{"formula": "Al2GaZnSr", "sg": "I4mm, No. 107", "xc": "r2SCAN meta-GGA", "mean Bader atomic volume of strontium [Å^3]": 18.8, "mean Bader atomic volume of zinc [Å^3]": 24.3, "mean Bader atomic volume of gallium [Å^3]": 28.4, "mean Bader atomic volume of aluminum [Å^3]": 15.4}